Computed values

When a neutral Cu vacancy (site 1 of 2) in AuCu3 (I4/mmm) (32-atom cell, Cu-rich) is calculated with HSE06 (remark: doubtful: it includes the strain energy of another functional's geometry), the E_f is 0.85 eV.

We ran v2-sregTM on the (100) surface of TaFePt₂ (I4/mmm, #139) (film 7.7 angstroms in thickness) and found that its net spin moment is 0.58 μB per atom.

When Co₈N (Fm-3m, #225) is calculated with PBEsol, the formation energy from the elements is 0.00 eV/atom.

We ran PBEsol on CoPt7 (Fm-3m) and found that its volume is 14.6 A^3/atom.

We ran mBEEF on a P atom occupying a N lattice site (site 3 of 6) in ordered Sc₀.₅In₀.₃₇₅Al₀.₁₂₅N (Pmm2, #25) (site fraction 1/16) (remark: doubtful: it includes the strain energy of another functional's geometry) and found that its substitution energy is 3.21 eV.

When a neutral Mg vacancy in MgCd3STe3 (R3m) (32-atom cell) is calculated with LDA, the calculated largest energy gap near the Fermi level is 0.291 eV and the calculated E_LUMO − E_HOMO is 0.000 eV.

We ran r2SCAN on the (110) surface of Sc₃CP (Cmcm, #63) (film 6.6 angstroms in thickness) and found that its WF is 3.31 eV.

When an Au atom occupying a Pd lattice site in LuPdAs (P31m, #157) (site fraction 1/9) is calculated with r2SCAN+rVV10, the calculated E_LUMO − E_HOMO is 0.000 eV.

We ran r2SCAN on neutral O in an interstitial position in double perovskite Cs₂NaSbCl₆ (30-atom cell, μi = μi(pure element)) and found that its E_f is 0.97 eV.

We ran PBEsol on the (100) surface of Ca₂Pd₂Bi (C2/c, #15) (film 19.4 angstroms in thickness) and found that its DOS within ~0.2 eV of EF is 0.353 states/eV per atom.

When a neutral Al antisite on the Cr site in CrPt₂Al (P4/mmm, #123) (calculated in a cell of 32 atoms) is calculated with r2SCAN, the DOS within ~0.4 eV of EF is 0.415 states/eV per atom, the spin polarization near EF is 36.24 %, the total magnetic moment per cell is 27.97 Bohr magnetons and the highest spin moment of any atom is 3.559 Bohr magnetons.

We ran SevenNet-0 (machine-learned potential) on a C atom occupying a N lattice site in Zr₃TiN (R-3m, #166) (site fraction 1/7) and found that its substitution energy is 2.13 eV.

We ran r2SCAN+rVV10 on a neutral C vacancy (site 3 of 5) in V2WTa2C5 (R3m) (40-atom cell) (remark: doubtful: the cells may differ in a second way, such as a distortion that only some of them made, so their differences needn't come from the stated change) and found that its DOS within ~0.4 eV of EF is 0.439 states/eV per atom.

We ran r2SCAN on the (110) surface of SrMoF₆ (I4/m, #87) (film 8.7 angstroms in thickness) and found that its ionisation energy is 5.44 eV.

When a Fe atom occupying a Si lattice site (site 3 of 3) in moissanite-6H (SiC) (site fraction 1/24) is calculated with RS-DDH, the calculated largest energy gap near the Fermi level is 2.365 eV and the calculated E_LUMO − E_HOMO is 2.365 eV. When undoped SiC (6H, P63mc) is measured, the band gap is 3.02 eV (low temperature).

When the (0001) surface of Ti₂TaMo₂ (R-3m, #166) (film 13.9 angstroms in thickness) is calculated with LDA, the surface formation energy is 2.61 J/m².

When Sn₃Ge₄ (Cm, #8) is calculated with HSE06, the calculated largest energy gap near the Fermi level is 0.218 eV and the calculated E_LUMO − E_HOMO is 0.218 eV.

When TaWNb₂Si₄P₄ (I4mm, #107) is calculated with r2SCAN, the DOS within ~0.4 eV of EF is 0.215 states/eV per atom and the TaNbSi₂P₂–WNbSi₂P₂ mixing energy (P4mm endmembers as reference) is -7.029 meV atom⁻¹.

When the (11-20) surface of RbK₄CuSb₂ (R-3m, #166) (film 11.8 angstroms in thickness) is calculated with HSEsol, the ionisation energy is 2.74 eV.

When ZrMo₂N₃ (P6₃/mcm, #193) is calculated with PET-OMat-S (machine-learned potential), the formation energy from the elements is -0.76 eV/atom.

We ran r2SCAN on a Re atom occupying a Cu lattice site (site 1 of 2) in famatinite Cu₃SbS₄ (I-42m, #121) (site fraction 1/12) and found that its length of lattice vector a is 5.499 Å, its lattice constant c is 10.53 Å, its average bond length at the dopant site (4 nearest neighbors) is 2.208 Å and its per-atom volume change ΔV/V0 is 2.813 %.

When a neutral P antisite on the As site in Sr₃Ca₃As₄P₂ (P-62m, #189) (calculated in a cell of 36 atoms) is calculated with HSE06, the maximum host-atom displacement is 0.050 Å.

We ran r2SCAN on YRh₂GaSi (P4/nmm, #129) and found that its length of lattice vector a is 4.083 Å and its lattice constant c is 10.15 Å.

When a Ga atom occupying an Au lattice site (site 2 of 3) in Au₅Cu₆Zn (Immm, #71) (site fraction 1/15) is calculated with HSE06 (remark: doubtful: it includes the strain energy of another functional's geometry), the substitution energy is -0.27 eV.